First-principles data

According to PET-OMat-S (machine-learned potential), FeCo2PtNi4 (Pmmm) (remark: without LO-TO splitting) has a top zone-centre optical mode of 261 cm⁻¹.
At the rVV10 level, CTe2 (Pbcn) (remark: without LO-TO splitting) shows a top zone-centre optical mode of 1060 cm⁻¹.
At the MS-PBEl level, BaZrPd2Sb2 (P-3m1) (+3% equibiaxial strain in (0001)) shows a D(E) averaged from about 0.2 eV below to about 0.2 eV above EF of 0.603 states/eV per atom, a total energy per atom referenced to zero strain of 23.04 meV atom⁻¹ and an average in-plane normal stress (+ tensile, − compressive) of 4.496 GPa.
According to GGA-PBEsol, TiMoSi2C4 (P3m1) (remark: without LO-TO splitting) has a top zone-centre optical mode of 758 cm⁻¹.
According to rev-vdW-DF2, 4H(b)-TaSe2 (+1.2% equibiaxial strain in (10-10)) has a D(E) averaged from about 0.4 eV below to about 0.4 eV above EF of 0.560 states/eV per atom, a total energy per atom referenced to zero strain of 1.713 meV atom⁻¹ and an average in-plane normal stress (+ tensile, − compressive) of 1.096 GPa.
At the mBEEF level, Ti4Mn3Fe (I4/mmm) (I4/mmm ordered phase, 50% dissimilar pairs) shows a D(E) averaged from about 0.4 eV below to about 0.4 eV above EF of 1.104 states/eV per atom.
At the GGA-PBEsol level, Eu2STe (P4/mmm) (+3% uniaxial strain along [100]) shows a cell parameter along the c axis of 6.092 Å, a mass per unit volume of 6.726 g cm⁻³, an average nearest-neighbor distance of 3.046 Å, a distance from europium to the closest atom in its first coordination shell of 3.046 Å, a longest center-to-vertex distance in the Eu coordination polyhedron of 3.066 Å and a strain averaged over the two transverse directions of -0.791 %.
At the HISS level, VCoGe2 (P4/nmm) (-1% equibiaxial strain in (001)) shows a mean atomic volume of 13 A^3/atom.
At the DFT-LDA level, Mo2IrO6 (P-3m1) (remark: not the ground state) shows a D(E) averaged from about 0.2 eV below to about 0.2 eV above EF of 0.434 states/eV per atom, a spin polarisation near the Fermi level of -48.51 % and a max. atomic spin moment ms of 1.568 μB.
At the r²SCAN+rVV10 level, Mo3VSe3Te5 (P3m1) (at a pressure of 6 GPa) shows a mean atomic volume of 21 A^3/atom.
At the r2SCAN meta-GGA level, K5PtAgO2 (P4/mmm) shows an elastic stiffness constant C44 of 8.78 GPa, a VRH Poisson's ratio of 0.267, a polycrystalline P-wave velocity of 3.490 km s⁻¹, a shear sound speed (polycrystalline) of 1.967 km s⁻¹ and a Debye temperature derived from elastic moduli of 212.2 K.
According to rVV10, C22H25Br2NO2S2Ge (P-1) has a B0 of 11 GPa.
At the MACE-MPA-0 (machine-learned potential) level, Ti2Pt2InSb (I-42d) shows a lowest zone-centre optic mode frequency (negative when imaginary) of 83.41 cm⁻¹.
At the GGA-PBEsol level, Fe2Ni9Ge (P4/mmm) shows a formation enthalpy of -0.2 eV/atom.
According to GGA-PBEsol, FePt2Ga (I4/mmm) (uniaxial strain ε = -2% along [001]) has a total magnetic moment per atom of 0.8 μ_B/atom.
According to GGA-PBEsol, Ta6Co5Cu (Immm) has a D(E) averaged from about 0.4 eV below to about 0.4 eV above EF of 0.988 states/eV per atom, a spin polarisation near the Fermi level of -0.09 % and a max. atomic spin moment ms of 1.323 μB.
According to HSE06 hybrid DFT, TiSi (Cmmm) has a D(E) averaged from about 0.2 eV below to about 0.2 eV above EF of 0.404 states/eV per atom and a ⟨vF⟩ of 5.382 10⁵ m/s.
At the HSE06 hybrid DFT level, KTaO2 (R3m) shows a theoretical energy gap of 2.3 eV.
At the rVV10 level, BaRuAs (P4/nmm) shows a mean atomic volume of 29 A^3/atom.
At the GGA-PBEsol level, MnWP2 (P63/mmc) shows a Debye temperature derived from elastic moduli of 530.5 K.
At the vdW-DF3-opt1 level, mitrofanovite Pt3Te4 (R-3m) shows a D(E) averaged from about 0.2 eV below to about 0.2 eV above EF of 0.330 states/eV per atom.
At the HSE06 hybrid DFT level, Gd2CrO6 (I-42m) shows a max. atomic spin moment ms of 6.845 μB.
At the GGA-PBEsol level, AuCuIn2Pb4 (P3m1) shows a mean atomic volume of 26 A^3/atom.
According to MACE-MPA-0 (machine-learned potential), Cd5BeS5Te (P3m1) has a B0 of 50 GPa.
At the GGA-PBEsol level, CuMoO4 (Cmcm) (+2.4% uniaxial strain along [100], other dimensions held) shows a total magnetic moment per atom of 0.2 μ_B/atom.
According to SOGGA, NiGa3 (P42/mnm) has a formation enthalpy of -0.2 eV/atom.
At the GGA-PBEsol level, Pt4NiAl2Si3 (Amm2) shows a lowest zone-centre optic mode frequency (negative when imaginary) of -51.60 cm⁻¹.
At the evGW@r²SCAN level, Na2La2AsCl5 (I4/mmm) shows a theoretical smallest valence-to-conduction band gap at the same k-point of 0.527 eV.
According to GGA-PBEsol, Ti2TaNbC3 (Cm) has a mean atomic volume of 12 A^3/atom.
At the rev-vdW-DF2 level, Mo2V2STe7 (P3m1) shows a formation enthalpy of -0.4 eV/atom.
At the GGA-PBEsol level, YGe2 (C2/m) shows a formation enthalpy of -0.6 eV/atom.
At the PBEsol+SOC level, RbKCsP (P63mc) shows a D(E) averaged from about 0.2 eV below to about 0.2 eV above EF of 0.506 states/eV per atom.